First-principles data

According to r²SCAN+rVV10, a statistically disordered mixed crystal of V2O4.875Te0.125 (Pmmn, no. 59) (remark: The cell didn't keep the structure that is given, since its atoms moved up to 2.7 Å from their sites, so its values are those of a distorted form) has a ΔH_mix of -5.1 meV per atom, an interaction parameter Ω of -0.295 eV per shared site, a D_calc of 3.71 g/cc and a unit-cell volume increase over the Vegard value of -1.4 %. According to r²SCAN, a statistically disordered mixed crystal of Ni0.75Pd2.25B (Pnma, no. 62) has a ΔH_mix of 57.9 meV per atom, an interaction parameter Ω of 0.412 eV per shared site, a D_calc of 10.28 g/cc and a unit-cell volume increase over the Vegard value of 1.1 %.